{"compound": "ZrSiSe", "space_group": "P4/nmm", "method": "r²SCAN", "E_f [eV/atom]": -1.21}
{"compound": "orthorhombic BeZnPBr", "space_group": "I2₁2₁2₁", "system": "temperature: 300", "method": "PET-MAD, anharmonic (SCPH), on a structure that the potential relaxed and DFT didn't", "lowest static phonon frequency in the supercell at 300 K (SCPH, machine-learned potential) [1/cm]": -100, "lowest cell-doubling ω_static (SCPH, 300 K, MLIP) [1/cm]": -100, "static frequency of the lowest Γ-point optical phonon, if polar, at 300 K from SCPH with a machine-learned potential [1/cm]": -87, "anharmonicity metric σA (MLFF-based SCPH, T = 300 K)": 0.35}
{"compound": "Cs2LiLuCl6", "space_group": "Fm-3m", "method": "r²SCAN+rVV10", "remark": "without LO-TO splitting", "highest-frequency Γ mode without LO–TO splitting [1/cm]": 293}
{"compound": "trigonal Rb₄HgC₁₆", "space_group": "P3̄m1", "method": "r²SCAN", "E_f [eV/atom]": -0.05}
{"compound": "tetragonal NaBiSe₂", "space_group": "I4₁/amd", "method": "derived from perturbation theory for the dielectric response (r²SCAN)", "highest principal index of refraction": 5.01, "average transverse effective charge of bismuth [e]": 7.95}
{"compound": "tetragonal NaZn₂AlO₄", "space_group": "I4̄2m", "method": "r²SCAN", "magnetic moment [μ_B/atom]": 0.00}
{"compound": "tetragonal CaZn₂Al₂", "space_group": "I4/mmm", "method": "PBEsol with the coupling to phonons", "γ [mJ/(mol K²)]": 5.39}
{"compound": "cubic Li₃TlTiSe₄", "space_group": "P4̄3m", "method": "r²SCAN+rVV10", "mass per unit volume [g/cm3]": 3.88, "ΔE vs. competing phases [meV per atom]": 67, "cohesive energy per atom [eV/atom]": 3.71}
{"compound": "tetragonal MoReO₆", "space_group": "P4mm", "method": "GGA-PBEsol", "calculated bandgap [eV]": 0.00}
{"compound": "hexagonal ThRhBi", "space_group": "P6₃mc", "method": "r²SCAN+rVV10", "E_f [eV/atom]": -0.84}
{"compound": "tetragonal LaAgBi₂", "space_group": "P4/nmm", "method": "r²SCAN with the coupling to phonons", "γ (r2SCAN) [mJ/(mol K²)]": 5.73}
{"compound": "trigonal TlLaSnCl₆", "space_group": "P3", "method": "r²SCAN+rVV10", "E_f [eV/atom]": -1.96}
{"compound": "monoclinic SrZnGe₂O₆", "space_group": "C2/m", "method": "HSE", "calculated direct gap Eg^dir [eV]": 4.90, "mass per unit volume [g/cm3]": 5.05}
{"compound": "orthorhombic ordered In₀.₅Al₀.₅O", "space_group": "Pbca", "method": "r²SCAN", "calculated EP at the smallest direct gap [eV]": 5.12}
{"compound": "Ge5Te3Br4", "space_group": "Imm2", "method": "optB86b-vdW", "mass per unit volume [g/cm3]": 5.11, "ΔE vs. competing phases [meV per atom]": 54}
{"compound": "trigonal NiBeSi₃", "space_group": "P3m1", "method": "r²SCAN", "E_f [eV/atom]": -0.01}